Computed values

Ca4MnHgO6 (No. 12) by r2SCAN+rVV10 -> total magnetic moment per atom 0.42 μB/atom
Zr3GeO8 (No. 42), Br_O defect (4-fold site), substitution level 1/16 by TM (remark: doubtful: it includes the strain energy of another functional's geometry) -> substitutional energy 6.37 eV
Rh2Al5 (No. 194), Mo_Rh defect (12-fold site), substitution level 1/8 by r²SCAN -> density of states N(E) averaged over approximately E_F ± 0.4 eV 0.300 states/eV per atom
Pb3S2I2 (No. 12) by HLE17 (remark: doubtful) -> CBM effective mass 0.52 m₀
Ni6AlTe2 (No. 8), neutral Te_i defect, 36 atoms per supercell, pure elements as reference by GGA-PBEsol -> formation energy E_f 2.19 eV
Ba2HgSbBi (Cmc21), Ge substituting for Sb, 1 in 6 by r²SCAN -> a 4.956 angstrom, length of lattice vector b 18.76 angstrom, cell length c 8.377 angstrom, average bond length at the dopant site (2 nearest neighbors) 2.766 angstrom, change in cell volume per atom -0.601 %
Ca4Cu (No. 2), neutral Va_Ca defect (10-fold site), supercell of 30 atoms by vdW-DF3-opt2 -> density of states N(E) averaged over approximately E_F ± 0.4 eV 1.014 states/eV per atom
Mg5Y (No. 155), neutral Va_Y defect, supercell of 24 atoms by revTPSS -> density of states N(E) averaged over approximately E_F ± 0.4 eV 0.623 states/eV per atom
Zr3RhN (No. 63) by r²SCAN -> V/N 16.9 Å3/atom
Ti4CoCu3(100) slab (No. 107), 6.4 Å thick layer by r²SCAN -> mean nearest-neighbor separation 2.447 angstrom, film thickness (nucleus to nucleus) 4.335 angstrom, minimum atomic pair distance r_min 2.280 angstrom
Ga3Al2P4Sb (Cm), (010) surface, 7.9 Å film by MS1 -> computed band gap E_g 1.45 eV
MgCuIn4 (No. 140), neutral Cu_In defect, 24 atoms per supercell, pure elements as reference by mBEEF (remark: doubtful: it includes the strain energy of another functional's geometry) -> formation energy E_f 0.57 eV